DFT results

Q: What does DFT (PBEsol) give for the (100) surface of Co2NiAl5 (I4mm) (7.9 Å film)?
A: The work function is 4.59 eV.

Task: estimate the PET-OMAD-S (machine-learned potential) result for the (010) surface of BeZnS2 (Pmc21) (6.3 Å film).
Answer: surface energy 0.55 J/m2

Q: What does HSE03 give for a (001)-oriented monoclinic TiMoSi4 surface (C2/m) (thickness t = 14.1 Å) (remark: doubtful: it includes the strain energy of another functional's geometry)?
A: The surface energy is 1.37 J/m2.

Q: What does HSE12 give for the Cd_Mg defect in tetragonal MgPd4In3 (I4/mmm) (on 1 of 4 sublattice sites)?
A: The density of states within about 0.4 eV of the Fermi level is 0.257 states/eV per atom.

Q: What does r2SCAN+D3(BJ) give for the C_O defect (site 4 of 4) in andalusite (Al2SiO5) (on 1 of 20 sublattice sites)?
A: The substitution energy is 9.14 eV.

Task: estimate the BEEF-vdW result for Ti8C4N (R-3m).
Answer: density of states within about 0.4 eV of the Fermi level 0.467 states/eV per atom

Task: estimate the PET-OMat-S (machine-learned potential) result for monoclinic HfZr6Ti5Fe2Se4 (Cm).
Answer: bulk modulus 118 GPa

Q: What does MGGAC give for the Ir_Pt defect in cubic CaYPt2 (Fm-3m) (on 1 of 16 sublattice sites)?
A: The density of states within about 0.4 eV of the Fermi level is 0.409 states/eV per atom.

Q: What does optB86b-vdW give for the Rh_Nb defect in A15 Nb3Ir (on 1 of 24 sublattice sites) (remark: doubtful: it includes the strain energy of another functional's geometry)?
A: The substitution energy is 0.10 eV.

Task: estimate the HSE06 hybrid DFT result for a (100)-oriented tetragonal Ta5Mo2 surface (I4/mmm) (thickness t = 6.4 Å).
Answer: work function 3.86 eV

Task: estimate the HISS result for Li3NdBi2 (P-3m1).
Answer: density of states within about 0.2 eV of the Fermi level 0.599 states/eV per atom, spin polarisation near the Fermi level 69.31 % and largest spin moment on one atom 3.547 μB

Q: What does HSE06 hybrid DFT give for orthorhombic Fr2Ni3S4 (Fmmm)?
A: The calculated widest gap near the Fermi level is 2.400 eV and the calculated gap between filled and empty levels is 2.400 eV.